- TaWMo (I4mm), (110) surface, 11.2 Å film: DFT (PBEsol) density of states within about 0.2 eV of the Fermi energy 0.714 states/eV per atom
- ordered In0.5Al0.5N (P3m1, no. 156), neutral vacancy on the In sublattice (VIn) (site 3 of 3), supercell size: 36 atoms: SCAN net spin magnetisation per cell 2.969 μ_B, highest spin moment of any atom 0.554 μ_B
- LiBr (I4/mmm), neutral Li-on-Br antisite, under +2% of biaxial strain in the (001) plane, 32-atom cell: DFT (PBE) average outward movement of the atoms coordinating the defect site -0.201 angstrom, maximum host-atom displacement 0.705 angstrom
- SnPbSSe, 2D form: DFT (PBEsol) average nearest-neighbour interatomic distance 2.663 angstrom, thickness excluding van der Waals radii 2.889 angstrom, unit cell dimension a 5.967 angstrom, b lattice parameter 5.970 angstrom, mean interatomic distance between tin and its 3 nearest neighbouring atoms 2.742 angstrom, mean interatomic distance between lead and its 3 nearest neighbouring atoms 2.863 angstrom
- hafnium tin sulfide HfSnS4 (Imma, no. 74): PET-OMat-S+D3(BJ) (machine-learned potential) VRH shear modulus G 25.99 GPa, polycrystalline Young's modulus (Hill) 64.91 GPa, highest Γ-point phonon frequency of the simulation cell 331.4 cm^-1
- HfSn3C4 (P-43m): DFT (PBE) volume per atom 16.4 Å³/atom
- ordered Mg0.25Zn0.75F2 (Immm, no. 71): mBJ calculated bandgap 7.17 eV
- Mg2ZnO3 (I4/mmm): DFT (PBEsol) volume per atom 9.5 Å³/atom
- TaWS3Se (P3m1), neutral W-on-Ta antisite, 24-atom cell, from the pure elements: PBE+D3(BJ) ΔEf 0.65 eV
- ordered HfS1.5Se0.5 (P3m1, no. 156), Sb at the S position (SbS) (site 1 of 3), 1 in every 12 substituted: DFT (LDA) (remark: doubtful) net spin magnetisation per cell 0.445 μ_B, highest spin moment of any atom 0.094 μ_B
- scandium gallium aluminum oxide Sc2GaAlO6 (Cm, no. 8), neutral interstitial H (H_i), supercell size: 30 atoms: DFT (PBE) calculated largest eigenvalue gap in the neighborhood of the Fermi level 3.052 eV, calculated gap between the highest occupied and lowest unoccupied levels 0.000 eV
- TeS3 (Im-3m, no. 229), Se at the Te position (SeTe), 1 in every 8 substituted: DFT (LDA) density of states within about 0.4 eV of the Fermi energy 0.537 states/eV per atom
- MgTiNi2Bi2 (R3m): DFT (PBEsol) unit cell dimension a 4.293 angstrom, c lattice constant 21.14 angstrom, crystal density 8.970 g/cm³, average nearest-neighbour interatomic distance 2.572 angstrom, minimum distance between any two atoms 2.489 angstrom
- Au2SiP2 (Cmcm, no. 63): DFT (PBEsol) crystal density 8.398 g/cm³, average nearest-neighbour interatomic distance 2.284 angstrom, unit cell dimension a 3.103 angstrom, b lattice parameter 11.15 angstrom, c lattice constant 11.06 angstrom, mean interatomic distance between silicon and its 9 nearest neighbouring atoms 3.150 angstrom
- SrZrAg2Ga2 intermetallic (Imm2, no. 44): DFT (PBE) softest optical mode frequency at q = 0 (negative if unstable) 53.14 cm^-1
- IrSi2, (111) film, about 10 Å thick: DFT (PBEsol) workfunction 5.12 eV
- titanium tantalum oxide TiTaO4 (I4_1md, no. 109): HSEsol magnetic moment per atom 0.17 μB/atom
- MgHgZnTe3 (P3m1), neutral Te-on-Zn antisite, 24-atom cell, from the pure elements: MACE-MPA-0+D3(BJ) (machine-learned potential) ΔEf 2.07 eV
- ordered Sc0.5Ga0.5N (P3m1, no. 156): DFT (PBEsol) unit cell dimension a 3.358 angstrom, c lattice constant 5.222 angstrom, crystal density 4.645 g/cm³, average nearest-neighbour interatomic distance 1.984 angstrom, minimum distance between any two atoms 1.946 angstrom
- δ-gallium selenide (P6_3mc, no. 186), 2D form, 2 layers thick: PBE+D3(BJ) electron affinity χ 3.97 eV [experimental value: GaSe (phase not stated): electron affinity 3.35 eV]
- AuCuSn2 intermetallic (P-3m1, no. 164): PET-OMat-S (machine-learned potential) bulk modulus 74 GPa
- ordered Hf0.25Zr0.75O2 (P1, no. 1), neutral vacancy on the Zr sublattice (VZr) (site 3 of 3), supercell size: 36 atoms, reference: pure elements: DFT (PBE) ΔEf 16.11 eV
- Mg6Sb2PAs (C2/m, no. 12): DFT (PBEsol) density of states within about 0.4 eV of the Fermi energy 0.165 states/eV per atom
- TiGeSi (F222), (110) surface, 8.4 Å film: DFT (r2SCAN) density of states within about 0.2 eV of the Fermi energy 0.510 states/eV per atom